{"formula": "Ca2Cu2AsSb", "sg": "P-6m2", "case": "-2.4% biaxial strain in the (10-10) plane", "xc": "MACE-MPA-0 (machine-learned potential)", "strain energy [meV/atom]": 8.725, "average in-plane stress (tensile positive) [GPa]": -2.737}
{"formula": "Au2AgIn2Sn", "sg": "P-4m2", "case": "-2.25% biaxial strain parallel to (001)", "xc": "r2SCAN+SOC", "remark": "doubtful", "strain energy [meV/atom]": 2.919}
{"formula": "B1 BaO", "case": "+1.2% biaxial strain parallel to (001)", "xc": "SevenNet-l3i5 (machine-learned potential)", "strain energy [meV/atom]": 2.388, "average in-plane stress (tensile positive) [GPa]": 1.401}
{"formula": "SnSiO4", "sg": "Cmmm", "case": "+3% shear strain between [001] and [010]", "xc": "DFT (PBEsol)", "strain energy [meV/atom]": 2.252, "tangential stress [GPa]": 2.414}
{"formula": "In4AlPAs4", "sg": "Imm2", "case": "under uniaxial strain of +3% in the [100] direction, other dimensions fixed", "xc": "DFT (r2SCAN)", "strain energy [meV/atom]": 8.148, "σ_uniaxial (tensile > 0) [GPa]": 3.175}
{"formula": "SrPb2O2I2", "sg": "C2/m", "case": "+3% biaxial strain parallel to (001)", "xc": "r2SCAN+rVV10", "strain energy [meV/atom]": 9.829, "average in-plane stress (tensile positive) [GPa]": 1.817}
{"formula": "TaNbCo2Si2", "sg": "P-4m2", "case": "+1.5% biaxial strain parallel to (001)", "xc": "DFT (r2SCAN)", "strain energy [meV/atom]": 8.209, "average in-plane stress (tensile positive) [GPa]": 5.883}
{"formula": "InN", "sg": "F-43m", "case": "+2% uniaxial strain along [110]", "xc": "WC", "strain energy [meV/atom]": 2.498, "σ_uniaxial (tensile > 0) [GPa]": 2.494}